| crystal | space group | method | C$_{13}$ [GPa] | C$_{33}$ [GPa] | C$_{44}$ [GPa] | Hill-averaged Poisson ratio | aggregate compressional wave velocity V$_P$ [km/s] | polycrystalline shear wave velocity [km/s] |
|---|---|---|---|---|---|---|---|---|
| NaScSTe | R3m | PBE | 22.11 | 64.54 | 21.18 | 0.244 | 4.427 | 2.577 |